Ca$_3$NbO$_6$ in R$\bar{3}$, No. 148 by r2SCAN meta-GGA => tensile strain at the peak stress 20 %, ideal tensile strength along c 15.9 GPa